When Al substituting for Sn in SnGeSe3 (P-31m) (1 in 6) is calculated with LDA, the D(E) averaged from about 0.4 eV below to about 0.4 eV above E_F is 0.313 states/eV per atom.
We ran optB88-vdW on a P dopant on a S site (P_S) (site 5 of 5) in monoclinic Pb5Mg2S5Se2 (Cm) (1/15 substitution) (remark: doubtful: it includes the strain energy of another functional's geometry) and found that its substitutional energy is 2.53 eV.
We ran r2SCAN+SOC on trigonal TaHfN2 (P-3m1) and found that its D(E) averaged from about 0.2 eV below to about 0.2 eV above E_F is 0.402 states/eV per atom and its average Fermi velocity is 4.892 10⁵ m/s.
When the (11-20) surface plane of hexagonal SrHSBr (P63mc) (11.7 Å thick film) is calculated with HSE12s, the calculated E_gap is 4.75 eV.
When the (11-20) surface plane of rhombohedral diindium trisulfide (R-3c) (13.1 Å thick film) is calculated with PBEsol, the ionisation energy is 6.19 eV.
When orthorhombic CoMgCa2S4 (Pmm2) is calculated with PBEsol, the mean atomic volume is 19.4 A^3/atom.
We ran r2SCANh on Ba substituting for Rb in RbBS3 (P21/c) (1 in 8) and found that its calculated largest eigenvalue gap in the neighborhood of the Fermi level is 1.798 eV, its calculated HOMO-LUMO gap is 1.798 eV, its net spin magnetization integrated over the cell is 1 μ_B and its largest atomic spin magnetic moment is 0.335 μ_B.
When the (010) surface plane of tetragonal AgCs2Cl7 (I4/mmm) (3.8 Å thick film) is calculated with r2SCAN, the electron affinity (EA) is 6.03 eV.
When a neutral Sn-on-Se antisite (Sn_Se) (next to 2 Mn, 1 Sn and 1 Zn) in orthorhombic SnZnMnSe4 (Imma) (28-atom simulation cell) is calculated with r2SCAN, the D(E) averaged from about 0.4 eV below to about 0.4 eV above E_F is 0.238 states/eV per atom, the spin polarization near the Fermi level is 23.75 %, the net spin magnetization integrated over the cell is 17.71 μ_B and the largest atomic spin magnetic moment is 4.393 μ_B.
When a (100) film of Fe10Si (about 10 Å thick, with Ni for the outermost Fe) is calculated with PBEsol, the calculated E_gap is 0.00 eV.
We ran HSE06 on monoclinic GeSi2 (P2/m) and found that its calculated largest eigenvalue gap in the neighborhood of the Fermi level is 1.069 eV and its calculated HOMO-LUMO gap is 1.069 eV.
We ran PBEsol on a Li dopant on a Hf site (Li_Hf) in Th3P4-type trihafnium tetranitride (1/12 substitution) (remark: doubtful) and found that its net spin magnetization integrated over the cell is 0.144 μ_B and its largest atomic spin magnetic moment is 0.010 μ_B.
When a Se dopant on a S site (Se_S) in monoclinic SnSr2O2S2 (C2/m) (1/8 substitution) is calculated with HSE06 (remark: doubtful: it includes the strain energy of another functional's geometry), the substitutional energy is 0.13 eV.
When a (11-20) film of RbMgCrBr6 (about 10 Å thick) is calculated with PBEsol, the electron affinity (EA) is 5.38 eV.
We ran rVV10 on a neutral Mn-on-Te antisite in MnTe2 (Cmcm) (24-atom cell, Te-rich) and found that its formation energy is 1.41 eV.
We ran HISS on monoclinic ordered Mg0.4Cd0.6Se (Cm) and found that its calculated largest eigenvalue gap in the neighborhood of the Fermi level is 2.597 eV and its calculated HOMO-LUMO gap is 2.597 eV.